Calculated properties

According to DFT-r2SCAN, Nb3CP in Cmcm has a n(Nb 4d) per atom summed over filled states of 4.2, a centre of gravity of the occupied Nb 4d states with respect to the Fermi energy of -3.30 eV, a n(C 2p) per atom summed over filled states of 3.2, a centre of gravity of the occupied C 2p states with respect to the Fermi energy of -4.49 eV, a n(P 3p) per atom summed over filled states of 3.5 and a centre of gravity of the occupied P 3p states with respect to the Fermi energy of -5.15 eV.
At the r2SCAN+rVV10 level, orthorhombic CuBiBa₂S₅ in #36 shows a N(E_F) with SOC of 0.41 per eV per atom.
At the DFT-r2SCAN level, hexagonal SnTi₃Hf₃ in #176 shows a net spin moment with SOC of 0.20 μB per formula unit.
At the r2SCAN+rVV10 level, orthorhombic Sn₂Tl₂KBr₇ in #44 shows an electron band mass of 0.77 m_e.
At the r2SCAN + SOC level, monoclinic MoSrBa₂O₆ in #12 shows a SOC-corrected r2SCAN band gap of 2.56 eV.
According to DFT-r2SCAN, monoclinic BiTlP₂S₆ in #4 has a stiffness coefficient c44 of 14.9 GPa, a stiffness coefficient c55 of 10.6 GPa, a stiffness coefficient c66 of 9.9 GPa, a stiffness coefficient c15 of 0.8 GPa, a stiffness coefficient c25 of 0.8 GPa and a stiffness coefficient c35 of 3.7 GPa.
According to r2SCAN+U, triclinic V₅Li₉Si₂O₁₆ in #2 has a n(V 3d) per atom summed over filled states of 3.2, a band center ε_3d − E_VBM of occupied V states of -2.50 eV, a n(Si 3p) per atom summed over filled states of 0.8, a band center ε_3p − E_VBM of occupied Si states of -6.49 eV, a n(O 2p) per atom summed over filled states of 5.1 and a band center ε_2p − E_VBM of occupied O states of -4.40 eV.
According to DFT-r2SCAN, BiCuS3 in Pnma has a calculated minimum vertical band gap in the presence of SOC of 0.24 eV.